{"compound": "Ba3Fe2O8", "space_group": "No. 12", "method": "r2SCAN+U", "modulus of elasticity in shear [GPa]": 28.4, "tensile modulus [GPa]": 75.7, "Poisson ratio": 0.33, "volumetric mass density [g/cm^3]": 5.33, "bulk modulus of elasticity [GPa]": 73.9, "elastic anisotropy (universal index)": 0.77}
{"compound": "Mn2AuC", "space_group": "No. 194", "method": "r2SCAN", "Mn 3d PDOS per atom integrated over occupied states": 5.6, "EF-referenced center of mass of the occupied Mn 3d partial DOS [eV]": -3.06, "Au 5d PDOS per atom integrated over occupied states": 9.7, "EF-referenced center of mass of the occupied Au 5d partial DOS [eV]": -4.75, "C 2p PDOS per atom integrated over occupied states": 3.5, "EF-referenced center of mass of the occupied C 2p partial DOS [eV]": -5.19}
{"compound": "CaZrSb2", "space_group": "No. 166", "method": "HSE06", "calculated fundamental gap including spin–orbit effects [eV]": 0.00}
{"compound": "Zr2Pt2Zn", "space_group": "No. 127", "method": "r2SCAN", "volume-normalised absorption cross-section of a small spherical particle in water over 400–700 nm [μm²/μm³]": 14, "volume-normalised absorption cross-section of a small spherical particle in water over 700–1350 nm [μm²/μm³]": 5.4}